Simulation summary

formula & symmetry & functional & result \\
\hline
Cs$_2$Ir$_2$Pt$_2$GeSiAs$_2$ & #5 & DFT-PBEsol & elastic shear modulus 38 GPa; elastic modulus 92 GPa \\
WRu$_{2}$Os & Pmmn & RPBE & RPBE adsorption energy of N relative to that of O -0.09 eV \\
GaSnO$_{2}$ & R-3m & DFT-r2SCAN & net spin moment 0.0 Bohr magnetons per atom \\
MgIn$_{2}$Ti(BO$_{3}$)$_{4}$(1 1 2) & P-1 & DFT-r2SCAN & valence band maximum below the vacuum level 7.2 eV \\